{"compound": "bare Ru(0001) surface", "system": "C atom (bonded to 3 H and N) of intact adsorbed HNEtMe, coverage 0.99 per nm²", "method": "r2SCAN on r2SCAN+rVV10 geometries", "Bader charge on C in the ground state [e]": 0.28, "Bader charge on core-ionised C, counting the hole's positive charge [e]": -0.81, "gain in QTAIM electron population of the adsorbate due to the core hole (exaggerates the charge transfer)": 0.41}
{"compound": "AlTi2N", "space_group": "P6_3/mmc, #194", "system": "interstitial carbon (C(i)) diffusion, at rest C takes a site of N and pushes that atom out, at the highest saddle for diffusion in three dimensions, C next to 1 N", "method": "DFT (r2SCAN)", "QTAIM atomic charge q(C) [e]": -0.70, "carbon atomic volume V from Bader partitioning [Å3]": 9.8}